(101) surface of α-cristobalite SiO2 with 4.9 Q³ silanols/nm², band of the bend of OH bonded to Si (the lower in wavenumber of 2 such; one mode per cell) at the reacting site before the step O-H* + Si(nPr)(OMe)3 → O-Si(nPr)(OMe)2* + MeOH, lateral cell size 1.6 nm²
functional: rev-vdW-DF2
remark: such values missed their lab check in r2SCAN+rVV10
harmonic wavenumber: 911 cm-1